Calculated properties

formula  case  method  remark  result
amorphous InGaO_x (In/Ga = 3/1)  H atom (neighbours In at 1.80 Å (which has 5 O), In at 1.93 Å (6 O); nearest O at 2.34 and 2.44 Å) at interstitial H (charge -1; as H on metal; nearest metals In at 1.8 Å, In at 1.9 Å, In at 2.9 Å, In at 3.2 Å and In at 3.3 Å)  r²SCAN  such values missed their lab check, which had only other elements; a learned potential made the glass; usually not the lowest form at this charge  ²H quadrupole coupling constant C_Q 0.082 MHz; asymmetry η<sub>Q</sub> of the quadrupole coupling tensor 0.02
amorphous GaZnO_x (Ga/Zn = 1/1)  O atom (bonded to 1 Ga and 3 Zn; 3.18 Å from the defect) at an O vacancy holding one H (charge +1; as H on metal; the missing O was bonded to 3 Ga; nearest metals Ga at 1.9 Å, Ga at 2.4 Å, Ga at 2.8 Å, Zn at 2.9 Å and Zn at 3.4 Å)  HSE06 on r2SCAN geometries  such values missed their lab check; a learned potential made the glass  ¹⁷O QCC (C_Q) 4.42 MHz